DFT results

Zn₅Se₄Te in I-4m2 / DFT (PBEsol) / heat of formation: -0.60 eV atom⁻¹
cubic perovskite lead metastannate in Pm-3m / DFT (LDA) / heat of formation: -1.64 eV atom⁻¹
SnSi4C5 in P3m1 / SevenNet-l3i5 (machine-learned potential) / heat of formation: 0.05 eV atom⁻¹
PtNiSi in F-43m / revPBE / heat of formation: -0.17 eV atom⁻¹
Hf₃Mo₃CN₅ in P2/m / DFT (PBE) / heat of formation: -1.04 eV atom⁻¹
HfSi₃O₈ in C2/m / DFT (r2SCAN) (remark: doubtful: it includes the strain energy of another functional's geometry) / heat of formation: -3.02 eV atom⁻¹
W₄Cr₃ in C2/m / DFT (r2SCAN) (remark: doubtful: it includes the strain energy of another functional's geometry) / heat of formation: 0.23 eV atom⁻¹
Na₆GeTe in P-6m2 / LAK (remark: doubtful: it includes the strain energy of another functional's geometry) / heat of formation: -0.36 eV atom⁻¹